Calculated properties

r2SCAN+rVV10 gives high-pressure UO3 an E_form of -3.24 eV atom⁻¹. In the lab, UO3 (phase not stated) shows a formation enthalpy of -291.6 kcal/mol (298 K).
r2SCAN+rVV10 gives RbAuS3 (C2/m) a calculated energy gap of 1.62 eV.
r2SCANh predicts that orthorhombic RbLiLu2O4 (Amm2) has a calculated smallest valence-to-conduction band separation at the same k-point of 4.61 eV and a ρ_calc of 6.80 g/cm³.
rev-vdW-DF2 predicts that triclinic TlHg2AuO4 (P-1) has an E_form of -0.41 eV atom⁻¹.
r²SCAN predicts that Tl2TiCl6 (Fm-3m) has a mean atomic volume of 26.6 Å³/atom.
HSE06 predicts that monoclinic Tl2Mn3Se4 (Cm) has a calculated energy gap of 2.01 eV.
r²SCAN predicts that tetragonal NaYF4 (I4_1/amd) has a ρ_calc of 3.99 g/cm³, a formation energy with respect to competing phases of 18 meV atom⁻¹ and an atomization energy per atom of 5.44 eV atom⁻¹. In experiments on NaYF4 (β, fluorite structure, Fm-3m), the density is 3.87 g/cm³ (298 K).
r2SCAN+U+rVV10 predicts that monoclinic Mn4AsCl5 (P2/m) has an E_form of -1.21 eV atom⁻¹.
r²SCAN gives Lu2NiAs2 (P63/mmc) a mean atomic volume of 19.4 Å³/atom.
r2SCAN+rVV10 gives Sr2Ni3O8 (R-3m) a ρ_calc of 5.08 g/cm³, a formation energy with respect to competing phases of 151 meV atom⁻¹ and an atomization energy per atom of 4.80 eV atom⁻¹.
r²SCAN predicts that hexagonal Hf2TaB6 (P6_3/mmc) has a mean atomic volume of 9.6 Å³/atom.
r²SCAN predicts that cubic Li2YGe (Fm-3m) has a mean atomic volume of 16.9 Å³/atom.
r²SCAN gives SrIrP (P213) a mean atomic volume of 21.3 Å³/atom.
G0W0@r2SCAN, before the exciton gives tetragonal Cs2SrCaBr6 (I4/m) a one-shot GW bandgap before subtracting the exciton binding energy of 7.34 eV.
r2SCAN+rVV10 gives Os2ZrSi (Fm-3m) a mean atomic volume of 14.9 Å³/atom.
r2SCAN+rVV10 predicts that orthorhombic KSnAs (Pnma) has an E_form of -0.43 eV atom⁻¹.
r2SCAN+rVV10 predicts that Pd(CN)2 (Fdd2) has a magnetic moment of 0.00 μ_B/atom.
r²SCAN gives TlTiF6 (R-3) a highest magnetic moment on any atom of 0.25 μ_B, a spontaneous magnetization of 0.00 T and an energy gain of the FM state over the most stable alternative spin configuration of -21 meV per magnetic atom.
r²SCAN predicts that monoclinic La2Ti4O11 (C2/m) has an E_form of -3.50 eV atom⁻¹.
r²SCAN predicts that rhombohedral FeInF6 (R-3) has a ρ_calc of 4.35 g/cm³, a formation energy with respect to competing phases of 11 meV atom⁻¹ and an atomization energy per atom of 4.24 eV atom⁻¹.
r2SCAN+U predicts that triclinic CuVF6 (P-1) has a highest magnetic moment on any atom of 0.78 μ_B, a spontaneous magnetization of 0.00 T and an energy gain of the FM state over the most stable alternative spin configuration of -26 meV per magnetic atom.
HSE06 gives cubic NaLiBa2H6 (Fm-3m) a calculated energy gap of 3.15 eV.
r²SCAN gives rhombohedral NaOsO3 (R-3) a mean atomic volume of 12.5 Å³/atom.
r²SCAN predicts that cubic LiScCo4 (F-43m) has a highest magnetic moment on any atom of 1.80 μ_B, a spontaneous magnetization of 0.86 T, a magnitude of the spin polarisation of the Fermi-level density of states of 60 % and an energy gain of the FM state over the most stable alternative spin configuration of 119.6 meV per magnetic atom.